Relaxed structures from a DFT study of interstitial Mo in Bi3SbTe6 (R-3m)

They can include metastable forms and reference structures, such as a clean host or a free molecule. Learned potentials proposed many of the starting structures, and made any amorphous part.

A periodic cell (Bi18MoSb6Te36, charge +6), relaxed in r2SCAN+rVV10 with forces of up to 0.17 eV/Å left:
61
Lattice="-4.3691 -2.5225 -10.4233 8.7383 5.045 -10.4233 0 -15.1351 0" pbc="T T T"
Te 4.38 -5.089 -20.805
Sb 4.388 -7.349 -19.001
Bi 4.334 -0.168 -18.998
Te 2.279 -6.329 -17.079
Te 4.391 -10.102 -16.995
Te 4.331 -2.51 -17.016
Te 2.193 1.266 -16.876
Mo 4.382 2.529 -16.44
Te -0.016 -5.032 -14.296
Te -0.001 -12.676 -14.209
Te 2.22 -8.811 -14.191
Te 6.509 -8.823 -14.184
Te 4.373 -5.127 -14.227
Te 2.126 -1.229 -14.209
Te 6.586 -1.237 -14.19
Te 4.404 -12.589 -13.92
Sb -0.032 -15.152 -12.597
Sb 4.432 -7.605 -12.56
Bi -0.013 -7.545 -12.55
Bi 6.566 -3.805 -12.551
Bi -2.248 -11.297 -12.538
Bi 2.198 -3.864 -12.537
Bi -2.099 -3.792 -12.469
Bi 1.96 -11.245 -12.367
Bi 4.348 -0.246 -12.367
Bi 6.752 3.899 -12.293
Te 0.029 -2.528 -10.452
Te -2.174 -13.846 -10.45
Te -0.074 -10.054 -10.432
Te 4.336 -10.085 -10.443
Te -2.195 -6.338 -10.419
Te 2.153 -6.274 -10.383
Te 6.519 -6.299 -10.419
Te 4.365 -2.604 -10.432
Te -4.326 -2.497 -10.376
Te 6.541 1.232 -10.442
Te 2.23 1.286 -10.357
Bi 6.39 -8.775 -8.573
Sb 0.199 -5.136 -8.583
Sb 4.177 2.413 -8.579
Bi -1.977 -16.275 -8.545
Bi -0.028 -12.573 -8.329
Bi 2.161 -8.87 -8.306
Bi -2.203 -8.77 -8.266
Bi 4.41 -5.092 -8.263
Bi 2.204 -1.306 -8.33
Bi 6.504 -1.26 -8.303
Te -2.27 -11.389 -6.671
Te 2.237 -11.417 -6.661
Te 0.027 -7.473 -6.662
Te 2.103 -3.841 -6.672
Te 4.333 0.08 -6.659
Te 4.359 -7.61 -6.587
Te -2.181 -3.757 -6.574
Te 0.02 0.013 -6.613
Te 0.001 -10.108 -3.873
Te 2.113 -6.258 -3.806
Te -0.016 -2.567 -3.759
Te 2.235 1.289 -3.781
Sb -0.001 -4.972 -2.134
Bi 0.035 -12.534 -2.047

A periodic cell (Bi18MoSb6Te36, charge -3, atomic moments summing to 0.8 μB), relaxed in r2SCAN+rVV10:
61
Lattice="-4.3691 -2.5225 -10.4233 8.7383 5.045 -10.4233 0 -15.1351 0" pbc="T T T"
Sb 4.435 -7.595 -18.83
Bi 4.22 -0.018 -18.803
Te 4.325 -10.027 -17.125
Te 2.253 -6.27 -17.098
Te 4.442 -2.525 -17.046
Te 2.131 1.229 -16.908
Te -0.019 -12.74 -14.382
Te 2.061 -1.214 -14.379
Te 4.498 2.597 -14.323
Te 2.275 -8.705 -14.223
Te 6.53 -8.73 -14.17
Te 4.37 -5.03 -14.18
Te 6.706 -1.24 -14.224
Te 0.022 -5.154 -14.137
Bi 2.276 -11.345 -12.604
Sb 0.004 0.004 -12.587
Bi 4.419 0.076 -12.603
Bi 6.613 3.819 -12.479
Bi -2.182 -11.343 -12.445
Bi 0.012 -7.641 -12.395
Sb 4.409 -7.582 -12.405
Bi -2.104 -3.768 -12.431
Bi 2.191 -3.786 -12.445
Bi 6.496 -3.735 -12.396
Te 2.058 -13.945 -10.919
Te 4.355 -10.111 -10.529
Te 6.528 1.259 -10.531
Te 0.099 -10.214 -10.375
Te -4.308 -10.07 -10.433
Te -2.178 -6.282 -10.435
Te 2.233 -6.265 -10.433
Te 6.579 -6.314 -10.434
Te -4.361 -2.518 -10.421
Te 4.31 -2.379 -10.374
Te -2.135 -13.855 -10.35
Te 0.039 -2.492 -10.348
Bi 6.465 -8.951 -8.378
Bi -2.107 -8.869 -8.375
Bi 2.245 -8.742 -8.409
Sb 0.01 -4.979 -8.406
Bi 4.372 -4.958 -8.373
Bi -2.197 -1.267 -8.378
Bi 6.657 -1.253 -8.41
Bi 0.278 -12.726 -8.246
Bi 2.226 -0.963 -8.246
Sb 3.543 -13.087 -8.1
Te -2.211 -11.402 -6.687
Te 0.067 -7.529 -6.673
Te -2.152 -3.853 -6.703
Te 2.126 -3.784 -6.684
Te 4.406 -7.505 -6.622
Te -0.094 -0.055 -6.451
Te 2.077 -11.099 -6.32
Te 4.532 -0.215 -6.321
Mo 4.196 -12.711 -5.488
Te 2.096 1.21 -4.004
Te 2.197 -6.312 -3.758
Te -0.083 -10.014 -3.715
Te 0.068 -2.59 -3.75
Bi 0.054 -12.549 -2.007
Sb 0.007 -5.001 -1.984

A periodic cell (Bi18MoSb6Te36, charge -3, atomic moments summing to 2.4 μB), relaxed in r2SCAN+rVV10:
61
Lattice="-4.3691 -2.5225 -10.4233 8.7383 5.045 -10.4233 0 -15.1351 0" pbc="T T T"
Sb 4.44 -7.586 -18.828
Bi 4.254 -0.034 -18.8
Te 4.342 -10.006 -17.109
Te 2.283 -6.278 -17.126
Te 4.446 -2.532 -17.042
Te 2.117 1.221 -16.991
Te -0.04 -12.731 -14.359
Te 2.06 -1.237 -14.357
Te 4.468 2.58 -14.347
Te 2.269 -8.697 -14.23
Te 6.512 -8.743 -14.158
Te 4.365 -5.053 -14.151
Te 6.712 -1.25 -14.227
Te 0.02 -5.127 -14.123
Bi 2.266 -11.333 -12.611
Sb 0.022 0.014 -12.555
Bi 4.425 0.063 -12.61
Bi 6.587 3.801 -12.485
Bi -2.177 -11.334 -12.417
Bi 0.019 -7.633 -12.403
Sb 4.405 -7.598 -12.391
Bi -2.136 -3.776 -12.424
Bi 2.202 -3.788 -12.418
Bi 6.505 -3.735 -12.403
Te 2.083 1.204 -10.932
Te 4.363 -10.112 -10.497
Te 6.527 1.265 -10.494
Te -2.118 -13.877 -10.378
Te 0.109 -10.202 -10.37
Te -4.322 -10.076 -10.421
Te -2.182 -6.291 -10.42
Te 2.22 -6.273 -10.42
Te 6.567 -6.31 -10.421
Te 0.029 -2.462 -10.379
Te 4.323 -2.375 -10.37
Te 8.733 5.041 -10.419
Bi 6.47 -8.913 -8.377
Bi -2.103 -8.848 -8.383
Bi 2.247 -8.749 -8.428
Sb 0.019 -4.976 -8.405
Bi 4.392 -4.965 -8.383
Bi -2.206 -1.273 -8.359
Bi 6.653 -1.249 -8.428
Bi 0.283 -12.747 -8.265
Bi 2.21 -0.946 -8.268
Sb 3.564 -13.075 -8.137
Te -2.195 -11.401 -6.705
Te 0.076 -7.497 -6.702
Te -2.127 -3.851 -6.688
Te 2.135 -3.764 -6.71
Te 4.404 -7.5 -6.619
Te -0.099 -0.058 -6.438
Te 2.058 -11.092 -6.342
Te 4.528 -0.236 -6.344
Mo 4.176 2.412 -5.492
Te 2.102 1.211 -3.997
Te -0.061 -10.029 -3.699
Te 2.177 -6.306 -3.728
Te 0.057 -2.6 -3.739
Bi 0.031 -12.574 -2.001
Sb -0.008 -4.995 -1.968

A periodic cell (Bi18MoSb6Te36, charge -1, atomic moments summing to 0.8 μB), relaxed in r2SCAN+rVV10 with forces of up to 0.16 eV/Å left:
61
Lattice="-4.3691 -2.5225 -10.4233 8.7383 5.045 -10.4233 0 -15.1351 0" pbc="T T T"
Sb 4.358 -7.587 -18.804
Bi 4.329 -0.03 -18.814
Te 4.345 -10.026 -17.093
Te 2.216 -6.309 -17.087
Te 4.38 -2.513 -17.032
Te 2.228 -13.846 -16.948
Te 0.03 -12.852 -14.244
Te 4.428 -12.577 -14.213
Te 2.261 -8.814 -14.174
Te 6.523 -8.759 -14.189
Te -0.002 -5.097 -14.232
Te 4.343 -5.059 -14.218
Te 6.603 -1.203 -14.175
Te 1.991 -1.117 -14.242
Bi -2.206 -11.353 -12.512
Bi 2.243 -11.355 -12.468
Bi 6.609 -11.318 -12.47
Bi -0.001 -7.608 -12.484
Bi -2.132 -3.792 -12.483
Bi 2.173 -3.806 -12.512
Bi 6.517 -3.764 -12.483
Bi 4.395 0.055 -12.467
Sb 4.396 -7.578 -12.411
Sb 0.058 -15.1 -12.295
Te -4.334 -10.09 -10.46
Te 4.376 -10.053 -10.497
Te 2.2 -6.276 -10.457
Te 6.59 1.251 -10.498
Te -2.221 -13.854 -10.351
Te 0.02 -10.129 -10.419
Te -2.179 -6.289 -10.444
Te 6.574 -6.31 -10.446
Te 0 -2.565 -10.352
Te -4.345 -2.508 -10.428
Te 4.346 -2.485 -10.418
Te 2.155 1.245 -10.409
Bi -0.041 -12.65 -8.386
Bi -2.182 -8.844 -8.382
Bi 2.206 -8.752 -8.411
Bi 6.508 -8.848 -8.392
Sb -0.023 -5.046 -8.383
Bi 4.358 -5.037 -8.384
Bi -2.185 -1.263 -8.365
Bi 2.131 -1.279 -8.388
Bi 6.629 -1.28 -8.413
Sb 4.285 2.472 -8.187
Te -2.261 -11.369 -6.659
Te 0.013 -7.536 -6.661
Te -2.14 -3.84 -6.671
Te 2.132 -3.842 -6.663
Te 2.123 -11.298 -6.592
Te 4.385 -7.562 -6.61
Te 4.378 -0.081 -6.591
Te -0.002 -0.004 -6.589
Mo 4.32 2.493 -5.476
Te -0.046 -10.06 -3.809
Te 2.159 -6.322 -3.792
Te 0.044 -2.58 -3.766
Te 2.301 1.326 -3.838
Bi 0.02 -12.563 -2.062
Sb 0.001 -5.013 -1.99

A periodic cell (Bi18MoSb6Te36, charge -1, atomic moments summing to 2.5 μB), relaxed in r2SCAN+rVV10:
61
Lattice="-4.3691 -2.5225 -10.4233 8.7383 5.045 -10.4233 0 -15.1351 0" pbc="T T T"
Sb 4.366 -7.585 -18.816
Bi 4.368 -0.042 -18.832
Te 4.354 -10.019 -17.103
Te 2.244 -6.32 -17.118
Te 4.377 -2.529 -17.054
Te 2.211 -13.856 -17.012
Te 0.001 -12.733 -14.236
Te 4.426 -12.578 -14.228
Te 2.249 -8.806 -14.183
Te 6.516 -8.777 -14.17
Te 0 -5.096 -14.216
Te 4.348 -5.082 -14.192
Te 2.075 -1.204 -14.232
Te 6.605 -1.217 -14.181
Bi -2.224 -11.329 -12.457
Bi 2.239 -11.345 -12.467
Bi -0.002 -7.603 -12.486
Bi -2.152 -3.79 -12.473
Bi 2.185 -3.832 -12.456
Bi 6.522 -3.768 -12.484
Bi 4.399 0.046 -12.468
Bi 6.591 3.806 -12.451
Sb 0.074 -15.09 -12.35
Sb 4.386 -7.593 -12.413
Te 4.372 -10.058 -10.477
Te 6.584 1.248 -10.477
Te -2.184 -13.867 -10.388
Te 2.156 -13.888 -10.442
Te 0.016 -10.135 -10.424
Te -2.179 -6.301 -10.435
Te 2.194 -6.298 -10.445
Te 6.559 -6.304 -10.437
Te -4.349 -2.51 -10.428
Te 0.007 -2.525 -10.389
Te 4.34 -2.485 -10.423
Bi -0.037 -12.645 -8.383
Bi -2.189 -8.833 -8.391
Bi 2.187 -8.78 -8.441
Bi 6.517 -8.808 -8.409
Sb -0.016 -5.039 -8.392
Bi 4.365 -5.047 -8.391
Bi -2.182 -1.262 -8.379
Bi 2.138 -1.277 -8.385
Bi 6.597 -1.282 -8.442
Sb 4.32 2.494 -8.159
Te -2.254 -11.368 -6.664
Te 0.015 -7.511 -6.695
Te -2.132 -3.835 -6.68
Te 2.137 -3.836 -6.665
Te 2.109 -11.286 -6.554
Te 4.367 -7.558 -6.63
Te 4.386 -0.097 -6.555
Te -0.013 -0.009 -6.595
Mo 4.354 2.514 -5.407
Te -0.046 -10.062 -3.792
Te 2.142 -6.308 -3.77
Te 0.025 -2.58 -3.751
Te 2.274 1.31 -3.833
Bi 0.012 -12.581 -2.051
Sb -0.013 -5.015 -1.991
Te 0.012 -7.564 -0.023

A periodic cell (Bi18MoSb6Te36, charge +1, atomic moments summing to 0.9 μB), relaxed in r2SCAN+rVV10:
61
Lattice="-4.3691 -2.5225 -10.4233 8.7383 5.045 -10.4233 0 -15.1351 0" pbc="T T T"
Sb 4.337 -7.552 -18.8
Bi 4.411 -0.035 -18.813
Te 4.345 -10.01 -17.081
Te 2.22 -6.296 -17.122
Te 4.377 -2.521 -17.066
Te 2.234 -13.843 -17.012
Te 0.011 -12.782 -14.171
Te 2.257 -8.803 -14.184
Te 6.522 -8.762 -14.204
Te -0.014 -5.113 -14.219
Te 4.329 -5.074 -14.209
Te 2.039 -1.165 -14.168
Te 6.612 -1.213 -14.186
Te 4.442 2.565 -14.246
Bi -2.257 -11.356 -12.481
Bi 2.302 -11.325 -12.453
Bi 0 -7.63 -12.477
Bi -2.155 -3.813 -12.489
Bi 2.145 -3.844 -12.483
Bi 6.499 -3.753 -12.477
Bi 4.45 0.089 -12.454
Bi 6.623 3.824 -12.493
Sb 4.379 -7.566 -12.441
Sb 0.083 -15.084 -12.241
Te 4.387 -10.063 -10.505
Te 2.19 -6.301 -10.461
Te 6.588 1.262 -10.507
Te -2.199 -13.87 -10.357
Te 0.014 -10.145 -10.434
Te -2.182 -6.298 -10.448
Te 6.564 -6.308 -10.448
Te -4.345 -2.508 -10.44
Te -0.003 -2.534 -10.358
Te 4.33 -2.482 -10.434
Te 2.175 1.257 -10.413
Bi -0.066 -12.678 -8.394
Bi -2.183 -8.853 -8.411
Bi 2.222 -8.815 -8.429
Bi 6.544 -8.774 -8.389
Sb -0.002 -5.08 -8.381
Bi 4.35 -5.032 -8.412
Bi -2.198 -1.27 -8.357
Bi 2.097 -1.286 -8.394
Bi 6.585 -1.234 -8.43
Sb 4.323 2.495 -8.147
Te -2.269 -11.371 -6.673
Te 0.025 -7.539 -6.699
Te -2.128 -3.845 -6.661
Te 2.124 -3.848 -6.675
Te 4.372 -7.563 -6.644
Te -0.022 -0.016 -6.585
Te 2.101 -11.295 -6.547
Te 4.375 -0.1 -6.546
Mo 4.371 2.524 -5.425
Te -0.067 -10.063 -3.797
Te 2.143 -6.331 -3.785
Te 0.042 -2.582 -3.781
Te 2.298 1.324 -3.799
Bi -0.009 -12.572 -2.069
Sb 0.007 -5.038 -2.022
Te 0.008 -7.565 -0.038

A periodic cell (Bi18MoSb6Te36, charge +1, atomic moments summing to 2.5 μB), relaxed in r2SCAN+rVV10:
61
Lattice="-4.3691 -2.5225 -10.4233 8.7383 5.045 -10.4233 0 -15.1351 0" pbc="T T T"
Sb 4.355 -7.571 -18.803
Bi 4.399 -0.062 -18.844
Te 4.353 -10.017 -17.094
Te 2.247 -6.313 -17.121
Te 4.389 -2.528 -17.057
Te 2.238 1.293 -17.02
Te 0.009 -12.742 -14.183
Te 2.257 -8.816 -14.181
Te 6.513 -8.772 -14.186
Te 0.004 -5.1 -14.223
Te 4.346 -5.084 -14.19
Te 2.076 -1.191 -14.185
Te 6.6 -1.202 -14.179
Te 4.429 2.557 -14.233
Bi -2.233 -11.331 -12.477
Bi 2.268 -11.345 -12.463
Bi 0.012 -7.626 -12.487
Bi -2.142 -3.832 -12.475
Bi 2.179 -3.837 -12.479
Bi 6.509 -3.742 -12.486
Bi 4.414 0.07 -12.461
Bi 6.61 3.817 -12.47
Sb 4.383 -7.595 -12.422
Sb 0.065 0.037 -12.279
Te 4.383 -10.066 -10.469
Te 6.581 1.26 -10.469
Te -2.186 -13.871 -10.397
Te 2.157 -13.888 -10.435
Te 0.016 -10.123 -10.425
Te -2.183 -6.293 -10.434
Te 2.189 -6.304 -10.441
Te 6.563 -6.311 -10.435
Te -4.35 -2.511 -10.434
Te 0.004 -2.527 -10.397
Te 4.35 -2.491 -10.423
Bi -0.063 -12.674 -8.391
Bi -2.175 -8.856 -8.395
Bi 2.209 -8.763 -8.441
Bi 6.515 -8.769 -8.418
Sb -0.008 -5.057 -8.382
Bi 4.349 -5.022 -8.395
Bi -2.204 -1.274 -8.368
Bi 2.102 -1.285 -8.391
Bi 6.624 -1.274 -8.439
Sb 4.299 2.483 -8.185
Te -2.246 -11.38 -6.668
Te 0.026 -7.511 -6.701
Te -2.13 -3.838 -6.674
Te 2.128 -3.824 -6.667
Te 2.109 -11.301 -6.583
Te 4.372 -7.546 -6.633
Te 4.375 -0.087 -6.583
Te -0.026 -0.017 -6.595
Mo 4.346 2.51 -5.41
Te -0.045 -10.059 -3.797
Te 2.135 -6.308 -3.765
Te 0.026 -2.585 -3.765
Te 2.256 1.302 -3.798
Bi -0.019 -12.552 -2.051
Sb -0.017 -5.016 -1.998
Te 0.005 -7.564 -0.017

A periodic cell (Bi18MoSb6Te36, charge +3, atomic moments summing to 2.6 μB), relaxed in r2SCAN+rVV10:
61
Lattice="-4.3691 -2.5225 -10.4233 8.7383 5.045 -10.4233 0 -15.1351 0" pbc="T T T"
Sb 4.331 -7.536 -18.77
Bi 4.455 -0.059 -18.829
Te 2.093 1.209 -17.158
Te 4.337 -10.014 -17.06
Te 2.228 -6.289 -17.096
Te 4.397 -2.53 -17.057
Te 4.418 2.551 -14.279
Te 2.251 -8.798 -14.196
Te 6.51 -8.76 -14.211
Te -0.006 -5.077 -14.222
Te 4.334 -5.076 -14.18
Te 6.615 -1.221 -14.195
Te 0.022 -12.737 -14.115
Te 2.087 -1.179 -14.116
Bi 0.032 -7.617 -12.471
Sb 4.362 -7.52 -12.5
Bi 6.527 -3.733 -12.472
Bi 6.608 3.816 -12.523
Bi -2.256 -11.372 -12.444
Bi 2.329 -11.315 -12.447
Bi -2.173 -3.887 -12.449
Bi 2.131 -3.834 -12.445
Bi 4.472 0.107 -12.447
Sb 0.015 0.009 -12.23
Te 4.388 -10.068 -10.487
Te 6.58 1.268 -10.486
Te -2.212 -13.875 -10.36
Te 0.021 -10.127 -10.427
Te -2.179 -6.314 -10.424
Te 2.185 -6.306 -10.426
Te 6.549 -6.298 -10.426
Te -0.015 -2.547 -10.359
Te 4.348 -2.484 -10.427
Te 2.185 1.262 -10.421
Sb 4.351 -12.619 -8.596
Bi -0.1 -12.717 -8.4
Bi -2.158 -8.879 -8.38
Bi 2.239 -8.773 -8.418
Bi 6.544 -8.722 -8.403
Bi 4.34 -4.996 -8.38
Bi 2.044 -1.295 -8.4
Bi 6.628 -1.241 -8.417
Sb 0.01 -5.093 -8.346
Bi -2.234 -1.29 -8.327
Te -2.247 -11.391 -6.653
Te 2.269 -11.422 -6.722
Te 0.037 -7.539 -6.674
Te 2.121 -3.817 -6.653
Te 4.351 0.113 -6.725
Te 4.374 -7.537 -6.631
Te -2.137 -3.851 -6.639
Te -0.046 -0.026 -6.569
Mo 4.367 -12.612 -5.223
Te -0.028 -10.082 -3.798
Te 2.141 -6.323 -3.756
Te 0.035 -2.598 -3.789
Te 2.283 1.317 -3.686
Sb 0.038 -5.075 -2.075
Bi -0.082 -12.552 -2.023
Te 0 -7.568 -0.002
Te 0.002 0.001 -0.003

A periodic cell (Bi18MoSb6Te36, charge +5, atomic moments summing to 1.3 μB), relaxed in r2SCAN+rVV10 with forces of up to 0.13 eV/Å left:
61
Lattice="-4.3691 -2.5225 -10.4233 8.7383 5.045 -10.4233 0 -15.1351 0" pbc="T T T"
Te 4.365 -5.044 -20.816
Sb 4.302 -7.577 -18.775
Bi 4.489 -0.074 -18.844
Te 2.063 -13.942 -17.161
Te 4.351 -10.048 -17.057
Te 2.236 -6.342 -17.061
Te 4.397 -2.532 -17.037
Te 4.413 -12.574 -14.263
Te -0.024 -5.076 -14.252
Te 2.277 -8.807 -14.201
Te 6.524 -8.769 -14.219
Te 4.364 -5.066 -14.223
Te 6.606 -1.229 -14.201
Te 2.033 -1.147 -14.164
Te 0.047 -12.766 -14.122
Bi -2.223 -11.403 -12.517
Bi 6.614 -11.311 -12.529
Bi 0.074 -7.607 -12.512
Sb 4.392 -7.505 -12.502
Bi 2.132 -3.799 -12.539
Bi 6.502 -3.732 -12.458
Bi 4.404 0.073 -12.517
Bi 2.358 -11.29 -12.382
Bi -2.176 -3.912 -12.403
Sb 0.035 -0.036 -12.176
Te 4.399 -10.044 -10.494
Te -2.186 -13.873 -10.374
Te -0.005 -10.12 -10.433
Te -2.179 -6.305 -10.409
Te 2.189 -6.314 -10.431
Te 6.555 -6.317 -10.424
Te 0.038 -2.517 -10.379
Te 4.381 -2.535 -10.447
Te 2.201 1.245 -10.397
Te 6.544 1.261 -10.439
Sb 4.506 2.448 -8.683
Bi -0.105 -12.703 -8.414
Bi 2.194 -8.758 -8.418
Bi 4.334 -5.02 -8.353
Bi 6.664 -1.292 -8.404
Bi -2.181 -8.905 -8.348
Bi 6.532 -8.741 -8.344
Sb 0.02 -5.081 -8.313
Bi -2.223 -1.303 -8.35
Bi 2.09 -1.254 -8.308
Te -2.265 -11.426 -6.655
Te 0.026 -7.507 -6.666
Te 4.367 0.177 -6.703
Te -0.052 -15.156 -6.574
Te 4.344 -7.571 -6.596
Te -2.131 -3.84 -6.636
Te 2.133 -3.822 -6.613
Te 2.035 -11.308 -6.508
Mo 4.157 -12.441 -5.352
Te 0.015 -10.092 -3.865
Te 2.147 -6.314 -3.795
Te 0.041 -2.591 -3.785
Te 2.342 -13.781 -3.641
Bi -0.069 -12.553 -2.058
Sb 0.07 -5.095 -2.146
Te 0.002 -15.127 -0.003

A periodic cell (Bi18MoSb6Te36, charge +3, atomic moments summing to 2.6 μB), relaxed in r2SCAN+rVV10:
61
Lattice="-4.3691 -2.5225 -10.4233 8.7383 5.045 -10.4233 0 -15.1351 0" pbc="T T T"
Sb 4.208 -7.627 -18.863
Bi 4.399 0.029 -18.86
Te 4.347 -10.033 -17.084
Te 2.195 -6.376 -17.072
Te 4.397 -2.575 -17.078
Te 2.16 1.164 -17.095
Mo 6.54 -3.807 -15.631
Te 0.024 -5.013 -14.279
Te 4.389 2.462 -14.257
Te -0.012 -12.685 -14.203
Te 2.287 -8.813 -14.201
Te 6.476 -8.84 -14.164
Te 4.43 -5.083 -14.167
Te 6.608 -1.334 -14.17
Te 2.084 -1.236 -14.172
Sb -0.046 -15.076 -12.467
Bi 2.232 -11.408 -12.525
Bi 0.057 -7.53 -12.531
Bi 2.128 -3.754 -12.473
Bi -2.184 -3.739 -12.541
Bi 4.315 -0.032 -12.482
Bi 6.569 3.711 -12.479
Bi -2.119 -11.277 -12.446
Sb 4.368 -7.701 -12.416
Bi 6.56 -3.791 -12.272
Te 0.024 -10.104 -10.502
Te -2.197 -6.291 -10.537
Te -2.202 -13.855 -10.444
Te 4.36 -10.085 -10.448
Te 2.181 -6.318 -10.438
Te -0.001 -2.549 -10.416
Te 4.345 -2.53 -10.376
Te 2.18 1.247 -10.439
Te 6.564 1.218 -10.434
Te 8.73 5.035 -10.432
Te 6.555 -6.345 -10.34
Bi -2.203 -8.838 -8.594
Bi -2.217 -16.34 -8.389
Bi 0.047 -12.608 -8.41
Bi 2.227 -8.875 -8.386
Sb -0.014 -4.936 -8.449
Bi 6.483 -1.355 -8.413
Sb 4.401 2.449 -8.404
Bi 6.537 -8.892 -8.326
Bi 4.296 -5.101 -8.349
Bi 2.126 -1.224 -8.34
Te 2.272 -11.402 -6.703
Te -2.251 -11.299 -6.71
Te -0.077 -7.563 -6.699
Te -2.12 -3.79 -6.714
Te 2.07 -3.823 -6.668
Te 4.372 0.054 -6.665
Te -0.028 -15.097 -6.613
Te 4.333 -7.614 -6.587
Te 2.197 -13.8 -3.778
Te -0.022 -10.063 -3.807
Te 2.166 -6.264 -3.799
Te 0.007 -2.598 -3.782
Bi -0.046 -12.641 -2.042
Sb 0.145 -5.007 -2.008
Te -0.005 -7.578 -0.014

A periodic cell (Bi18MoSb6Te36, charge +2, atomic moments summing to 1.7 μB), relaxed in r2SCAN+rVV10:
61
Lattice="-4.3691 -2.5225 -10.4233 8.7383 5.045 -10.4233 0 -15.1351 0" pbc="T T T"
Sb 4.34 -7.513 -18.828
Bi 4.329 -0.025 -18.72
Te 4.381 -9.995 -17.118
Te 2.245 -6.336 -17.098
Te 2.1 -13.888 -17.006
Te 4.354 -2.618 -16.925
Mo 4.364 -0.015 -15.733
Te 0.048 -5.028 -14.263
Te 4.386 2.517 -14.295
Te -0.044 -12.662 -14.155
Te 2.262 -8.858 -14.187
Te 6.493 -8.813 -14.189
Te 4.353 -5.161 -14.16
Te 2.169 -1.216 -14.232
Te 6.562 -1.2 -14.23
Bi 2.148 -11.372 -12.455
Bi -2.241 -11.302 -12.477
Bi 0.022 -7.559 -12.5
Sb 4.39 -7.639 -12.46
Bi -2.112 -3.751 -12.488
Bi 2.206 -3.822 -12.474
Bi 6.517 -3.817 -12.483
Sb -0.069 -15.072 -12.433
Bi 4.42 0.032 -12.41
Bi 6.647 3.783 -12.448
Te -2.187 -6.311 -10.511
Te -2.166 -13.894 -10.45
Te -0.002 -10.087 -10.435
Te 4.385 -10.123 -10.427
Te 2.167 -6.284 -10.418
Te 6.555 -6.307 -10.433
Te 0.008 -2.517 -10.429
Te 4.371 -2.515 -10.385
Te 8.715 -2.497 -10.427
Te 2.196 1.269 -10.353
Te 6.552 1.264 -10.42
Bi -2.198 -16.348 -8.392
Bi -0.03 -12.607 -8.356
Bi 2.221 -8.87 -8.394
Bi -2.159 -8.805 -8.414
Bi 6.591 -8.803 -8.4
Sb 0.069 -5.104 -8.422
Bi 4.377 -5.09 -8.37
Bi 2.134 -1.282 -8.361
Bi 6.475 -1.259 -8.401
Sb 4.275 2.433 -8.442
Te 2.231 -11.389 -6.671
Te -2.259 -11.328 -6.687
Te 0.027 -7.509 -6.697
Te 2.111 -3.852 -6.675
Te 4.338 0.049 -6.65
Te -0.037 -15.142 -6.602
Te 4.4 -7.606 -6.63
Te -2.11 -3.795 -6.603
Te 2.264 -13.802 -3.763
Te -0.034 -10.047 -3.826
Te 2.125 -6.25 -3.762
Te 0.049 -2.562 -3.769
Bi -0.01 -12.586 -2.062
Sb 0.106 -4.939 -1.977
Te 0.008 0.003 -0.058

A periodic cell (Bi18MoSb6Te36, charge +1, atomic moments summing to 2.5 μB), relaxed in r2SCAN+rVV10:
61
Lattice="-4.3691 -2.5225 -10.4233 8.7383 5.045 -10.4233 0 -15.1351 0" pbc="T T T"
Sb 4.436 -7.57 -18.869
Bi 4.323 0.046 -18.825
Te 2.126 -13.838 -17.122
Te 4.368 -9.958 -17.108
Te 2.229 -6.315 -17.018
Te 4.392 -2.496 -16.965
Mo 2.177 -3.767 -15.611
Te 4.383 -5.098 -14.261
Te -0.051 -5.049 -14.307
Te 2.13 -1.189 -14.26
Te -0.013 -12.709 -14.156
Te 4.368 -12.601 -14.246
Te 6.443 -8.762 -14.153
Te 6.641 -1.188 -14.179
Te 2.225 -8.819 -14.15
Bi 2.2 -11.399 -12.469
Bi 6.551 -11.35 -12.477
Bi -2.205 -11.32 -12.48
Bi 2.211 -3.747 -12.543
Bi 6.587 -3.716 -12.471
Bi 4.424 0.028 -12.469
Sb -0.078 -15.098 -12.399
Bi 0.033 -7.582 -12.434
Sb 4.338 -7.62 -12.398
Bi -2.199 -3.712 -12.424
Te 6.55 1.278 -10.461
Te -4.368 -17.652 -10.419
Te -2.19 -13.859 -10.423
Te -0.016 -10.061 -10.422
Te 4.361 -10.073 -10.42
Te -2.192 -6.289 -10.419
Te 2.172 -6.286 -10.381
Te 6.525 -6.256 -10.426
Te -0.007 -2.507 -10.377
Te 4.365 -2.504 -10.419
Te 2.198 1.245 -10.424
Bi 0.046 -12.651 -8.373
Sb 4.383 -12.519 -8.44
Bi -2.182 -8.859 -8.407
Bi 2.167 -8.783 -8.373
Bi 6.524 -8.735 -8.372
Sb -0.057 -5.052 -8.406
Bi 4.299 -5.035 -8.37
Bi -2.168 -1.261 -8.368
Bi 2.145 -1.292 -8.367
Bi 6.508 -1.267 -8.364
Te -2.205 -11.383 -6.704
Te 2.279 -11.382 -6.686
Te -0.033 -7.502 -6.662
Te -2.162 -3.812 -6.662
Te 2.082 -3.821 -6.662
Te 0.005 -15.13 -6.592
Te 4.349 -7.538 -6.595
Te 4.364 0.073 -6.589
Te -0.009 -10.06 -3.827
Te 2.148 -6.244 -3.752
Te 0.018 -2.547 -3.751
Te 2.196 -13.813 -3.723
Bi -0.053 -12.541 -2.049
Sb 0.036 -4.995 -2.018
Te -0.008 -7.546 -0.039
